DFT results

GW (G0W0@HSE06) run on NaLiZnO2 [P3m1] finished: calculated largest gap near EF = 4.308 eV, calculated electronic gap between occupied and empty levels = 4.308 eV